r2SCAN meta-GGA gives In2O3:Sc (Ia-3, [Sc] = 4.8×10²⁰ cm⁻³, 1.56% of In sites) (ordered neutral dopants, site CN = 6 (O neighbors), undoped-host lattice (r2SCAN), site sym. 2, w/o SOC) (remark: not checked against measurements; another form is close in energy, and other methods may prefer it) a number of itinerant carriers in the host bands per dopant of 0.00.
TASK on r2SCAN geometries predicts that Cd-doped 4H-SiC (P6₃mc, 3.0×10²¹ cm⁻³, 6.25% of C sites substituted) (neutral dopant in a periodic supercell, hexagonal site with 4 Si neighbors, undoped r2SCAN lattice parameters, 3m site symmetry, without SOC) (remark: not checked against measurements; the structure may be peculiar to so small a cell; another form is close in energy, and other methods may prefer it; one dopant per cell can't show mixed charge states) has a number of itinerant carriers in the host bands per dopant of 0.00.
TASK on r2SCAN geometries predicts that Al-substituted α-Ga2O3 (R-3c) ([Al] = 2.6×10²¹ cm⁻³, 6.25% of Ga sites) (periodically doped with neutral impurities, r2SCAN cell parameters from before doping, excluding SOC) (remark: not checked against measurements) has a number of itinerant carriers in the host bands per dopant of 0.00.
HSE06 on r2SCAN geometries predicts that Zn2SnO4 (P4122), with 6.25% of Zn replaced by Ge (1.5 × 10^21 cm^-3) (ordered neutral dopants, site CN = 4 (O neighbors), undoped-host lattice (r2SCAN), site sym. 2, w/o SOC) (remark: not checked against measurements; another form is close in energy, and other methods may prefer it; one dopant per cell can't show mixed charge states) has a number of itinerant carriers in the host bands per dopant of 0.00.
TASK on r2SCAN geometries predicts that Pb-doped 4H-SiC (P6₃mc, 3.0×10²¹ cm⁻³, 6.25% of Si sites substituted) (neutral dopant in a periodic supercell, hexagonal site with 4 C neighbors, undoped r2SCAN lattice parameters, 3m site symmetry, without SOC) (remark: not checked against measurements; another form is close in energy, and other methods may prefer it) has a number of itinerant carriers in the host bands per dopant of 0.00.
LAK on r2SCAN geometries gives monoclinic β-Ga2O3 (C2/m) with 4.17% of the Ga atoms replaced by Lu (1.6×10²¹ cm⁻³) (periodic supercell, dopant charge state q = 0, site next to 6 O, undoped r2SCAN cell parameters, site point group m, SOC not included) (remark: not checked against measurements) a number of itinerant carriers in the host bands per dopant of 0.00.
HSE06 on r2SCAN geometries gives AlAs (F-43m) with O on 3.12% of the As sites (6.8×10²⁰ cm⁻³) (periodic array of neutral dopants, at the undoped r2SCAN lattice, site symmetry 3m, no spin-orbit coupling) (remark: not checked against measurements; one dopant per cell can't show mixed charge states) a number of itinerant carriers in the host bands per dopant of 0.00.
TASK on r2SCAN geometries gives Pb-substituted 3C-SiC (F-43m, 1.56% of the C sublattice, dopant concentration 7.6×10²⁰ cm⁻³) (periodically doped with neutral impurities, r2SCAN cell parameters from before doping, excluding SOC) (remark: not checked against measurements) a number of itinerant carriers in the host bands per dopant of 0.00.
TASK on r2SCAN geometries predicts that F-43m GaAs containing 6.9×10²⁰ cm⁻³ of Sb_As defects (3.12% of As sites) (periodically doped with neutral impurities, r2SCAN cell parameters from before doping, excluding SOC) (remark: not checked against measurements) has a number of itinerant carriers in the host bands per dopant of 0.00.
LAK on r2SCAN geometries gives heavily Si-doped diamond (Fd-3m, doping concentration 2.8 × 10²¹ cm⁻³, 1.56% of C lattice sites) (periodically doped with neutral impurities, r2SCAN cell parameters from before doping, excluding SOC) (remark: not checked against measurements) a number of itinerant carriers in the host bands per dopant of 0.00.
r2SCAN meta-GGA gives Ce-doped rutile GeO2 (P42/mnm) with 6.25% of the Ge sites substituted (2.2×10²¹ cm⁻³) (periodic neutral doping, host r2SCAN lattice, site symmetry 2/m 2/m 2/m, without spin-orbit coupling) (remark: not checked against measurements; another form is close in energy, and other methods may prefer it) a number of itinerant carriers in the host bands per dopant of 0.00.
TASK on r2SCAN+rVV10 geometries predicts that 2H-MoS2 (P63/mmc) with Te on 1% of the S sites (3.7×10²⁰ cm⁻³) (bulk layered crystal, periodic array of neutral dopants, at the undoped r2SCAN+rVV10 lattice, no spin-orbit coupling) (remark: not checked against measurements) has a number of itinerant carriers in the host bands per dopant of 0.00.
HSE06 on r2SCAN geometries predicts that substitutionally Zr-doped MgZnO2 (Pmc21, 12.5% of Mg sites, 2.6×10²¹ cm⁻³) (chemically ordered alloy, supercell of neutral dopants, lattice constants from undoped r2SCAN, m dopant site, SOC not included) (remark: not checked against measurements; the host is distorted throughout the cell; another form is close in energy, and other methods may prefer it; one dopant per cell can't show mixed charge states) has a number of itinerant carriers in the host bands per dopant of 0.00.
r2SCAN on r2SCAN+rVV10 geometries gives P3̅m1 HfS2 with As at 3.1×10²⁰ cm⁻³ on 1.04% of S sites (layered bulk, neutral dopants in a periodic supercell, undoped r2SCAN+rVV10 lattice parameters, without SOC) (remark: not checked against measurements; one dopant per cell can't show mixed charge states) a number of itinerant carriers in the host bands per dopant of 0.00.
LAK on r2SCAN geometries predicts that F-43m SiGe containing 3.7×10²⁰ cm⁻³ of O_Ge defects (1.56% of Ge sites) (ordered alloy, periodic array of neutral dopants, at the undoped r2SCAN lattice, site symmetry mm2, no spin-orbit coupling) (remark: not checked against measurements; one dopant per cell can't show mixed charge states) has a number of itinerant carriers in the host bands per dopant of 0.00.
HSE06 on r2SCAN geometries predicts that Pb-substituted Si3Ge (P-4m2, 4.17% of the Si sublattice, dopant concentration 1.5×10²¹ cm⁻³) (ordered alloy, periodic neutral dopants, site beside 2 Si and 2 Ge, undoped r2SCAN lattice, site symmetry mm2, no SOC) (remark: not checked against measurements; another form is close in energy, and other methods may prefer it) has a number of itinerant carriers in the host bands per dopant of 0.00 and a calculated gap between occupied and unoccupied bands of the doped supercell at the sampled k-points of 0.778 eV.
LAK on r2SCAN geometries predicts that F-43m GaAs containing 6.9×10²⁰ cm⁻³ of Cl_As defects (3.12% of As sites) (neutral dopants in a periodic supercell, undoped r2SCAN lattice parameters, C_2v site symmetry, without SOC) (remark: not checked against measurements; one dopant per cell can't show mixed charge states) has a number of itinerant carriers in the host bands per dopant of 0.00.
LAK on r2SCAN geometries gives Sn-doped rutile GeO2 (P42/mnm) with 4.17% of the Ge sites substituted (1.5×10²¹ cm⁻³) (periodically doped with neutral impurities, r2SCAN cell parameters from before doping, excluding SOC) (remark: not checked against measurements) a number of itinerant carriers in the host bands per dopant of 0.00.
r2SCAN meta-GGA gives GaN:In (P6_3mc, N_In = 6.1×10²⁰ cm⁻³, substitutional on 1.39% of the Ga sublattice) (periodically doped with neutral impurities, r2SCAN cell parameters from before doping, excluding SOC) (remark: not checked against measurements) a number of itinerant carriers in the host bands per dopant of 0.00.